Computed values

Formula, Space group, System, Functional, Atomic volume [Å³ per atom]
V3Ni2, I4/mmm, -1% uniaxial strain along [001], HSE06 hybrid DFT, 11.8